Compound, Symmetry, System, Functional, Remark, Substitution energy [eV]
BiIn, P4/nmm, "substitutional Te impurity at the In site (TeIn), site fraction 1/16", PET-OMat-S (machine-learned potential), doubtful: it relaxed to a cell whose proportions differ from the given one's by over 8%, 0.22